MACE-MPA-0 (machine-learned potential) run on monoclinic Ti₃Co₄Zn (C2/m) finished: volume = 12.8 Å³ per atom
r2SCAN+rVV10 run on monoclinic SnGeS₂Se₂ (P2₁/m), Ga(Sn), 1 of 4 replaced finished: substitution energy = 0.41 eV
MACE-MPA-0 (machine-learned potential) run on Ta2WMo2Si3 (C2/c), Ti substituting for Ta, 1 in 8 finished: substitution energy = -0.66 eV
DFT-r2SCAN run on monoclinic Fr₂Na₃I₅ (C2/m), Mg(Na) (6-fold site), 1 of 9 replaced (remark: doubtful) finished: largest spin moment on one atom = 0.564 μB
PET-OMat-S (machine-learned potential) run on RuNi8 (I4/mmm) finished: elastic constant C44 = 132.0 GPa, Poisson's ratio (Hill average) = 0.295, longitudinal speed of sound in a polycrystal = 5.825 km/s, transverse speed of sound in a polycrystal = 3.138 km/s, elastic Debye temperature = 466.6 K
PBEsol+SOC run on PbFCl-type CeOCl (P4/nmm) finished: density of states within about 0.2 eV of the Fermi level = 2.664 states/eV per atom, largest spin moment on one atom = 0.878 μB, largest orbital moment on one atom, in size = 1.098 μB
DFT-PBEsol run on tetragonal Sc₂HfCu (P4/mmm) finished: density of states within about 0.2 eV of the Fermi level = 1.055 states/eV per atom, mean Fermi velocity = 2.810 10⁵ m/s, shear modulus (Hill average) = 43.90 GPa, Young's modulus (Hill average) = 112.7 GPa, elastic constant C11 = 154.0 GPa, elastic constant C12 = 42.62 GPa
LDA+U run on rhombohedral Te₄O₉ (R-3), Fe(Te) (6-fold site), 1 of 8 replaced (remark: doubtful: the moment doesn't fit the electron count, so bands are partly filled on this k-mesh) finished: net spin moment of the cell = 2.542 μB, largest spin moment on one atom = 3.032 μB
DFT-r2SCAN run on orthorhombic ordered Sn₀.₂₅Ge₀.₇₅ (Cmcm) finished: volume = 25.8 Å³ per atom
DFT-PBEsol run on rhombohedral Ti₂Cr₂CN₃ (R-3m), neutral C(N) (next to 6 Ti), supercell of 32 atoms finished: density of states within about 0.4 eV of the Fermi level = 0.677 states/eV per atom, spin polarisation near the Fermi level = 36.41 %, net spin moment of the cell = 11.72 μB, largest spin moment on one atom = 1.390 μB
DFT-PBEsol run on TaPt (Cmcm) finished: formation energy = -0.55 eV per atom
r2SCAN+D4 run on Ca3Al2O6 (I4/mmm), (101) surface, 7.2 Å film finished: calculated smallest direct gap = 4.040 eV